{"formula": "decomposition of surface-bound CH2CHCHCH2 to surface-bound CH2CHCHCH and hydrogen adatom on Ru(10-11)", "xc": "harmonic transition-state theory on optB88-vdW//rev-vdW-DF2", "remark": "the same calculation in rev-vdW-DF2 missed its lab check on barriers", "log10 of the rate constant of the forward reaction in s⁻¹ at 200 °C": 10.5, "log10 of the rate constant of the forward reaction in s⁻¹ at 300 °C": 11.0, "log10 of the rate constant of the forward reaction in s⁻¹ at 400 °C": 11.3, "300 °C reverse rate constant per site at unit coverages, log10(k/s⁻¹)": 7.6, "log10 of the reactive sticking probability at 300 °C": 0.0}
{"formula": "elementary step cyclo[CCCH2CHCHCCHCH]* → cyclo[CCCHCHCCHCHCH]* + H* on the Rh(111) surface", "xc": "harmonic transition-state theory on optB88-vdW//rev-vdW-DF2", "remark": "the same calculation in rev-vdW-DF2 missed its lab check on barriers", "log10 of the rate constant of the forward reaction in s⁻¹ at 200 °C": 6.1, "log10 of the rate constant of the forward reaction in s⁻¹ at 300 °C": 7.4, "log10 of the rate constant of the forward reaction in s⁻¹ at 400 °C": 8.3, "300 °C reverse rate constant per site at unit coverages, log10(k/s⁻¹)": 3.7}